First-principles data

We ran PBEsol + defect scattering theory on an aluminum antisite on the molybdenum site in rhombohedral intermetallic Al$_5$Mo in R$\bar{3}$c (remark: not checked against measurements) and found that its direction-averaged residual resistivity per atomic percent in the dilute limit is 67.5 μΩ cm per at.%.
When the gas-phase reaction HfCpCl3 + Si(OSiH3)3 → HfCpCl2 + SiCl(OSiH3)3 (second reactant: a molecular model of an E′ centre, which is a threefold Si with an unpaired electron; surface modeled: silica) is calculated with r²SCAN-D4//ωB97X-D3(BJ) (remark: not checked against measurements; strong spin-orbit coupling is left out), the ΔH$_{rxn}$ at 298 K is -3.5 kJ/mol.